Simulation summary

harmonic transition-state theory on optB88-vdW//rev-vdW-DF2 gives scission of surface-bound CCHCCHC into surface-bound CHCCHC and a carbon adatom on Ru(10-11) (remark: the same calculation in rev-vdW-DF2 missed its lab check on barriers) a base-10 logarithm of the forward reaction rate constant in s⁻¹ at 200 °C of 7.4, a base-10 logarithm of the forward reaction rate constant in s⁻¹ at 300 °C of 8.4, a base-10 logarithm of the forward reaction rate constant in s⁻¹ at 400 °C of 9.1 and a base-10 logarithm of the per-site reverse rate constant in s⁻¹ at 300 °C and unit coverages of 1.7.